DFT results

Crystal  Case  Theory  Remark  Quadrupole coupling C_Q of ²H [MHz]  Field-gradient asymmetry η
InGaZnO$_{4}$ in the amorphous phase  H atom (of a hydroxyl; nearest O at 1.011 and 1.63 Å; its O has In at 2.10 Å (which has 5 O), Ga at 2.22 Å (5 O), In at 2.28 Å (7 O)) at interstitial H (charge -1; as a hydroxyl; nearest metals In at 2.4 Å, Zn at 2.5 Å, Ga at 2.6 Å, Zn at 2.9 Å and In at 3.0 Å)  DFT-r2SCAN  such values missed their lab check, which had only other elements; a learned potential made the glass; the structure isn't a minimum in HSE06; it may ionize in a larger cell; metals trap two of the electrons, and in HSE06 such forms are almost never as stable as charge +1  0.171  0.12